DFT results

We ran r2SCAN+rVV10 on Y on Al's site in GaAlSb2 (P-4m2) (an ordered alloy) and found that its dNN(Y–Sb) at q = 0 is 2.89 Å and its Y displacement from the ideal lattice site, charge state 0 is 0.08 Å.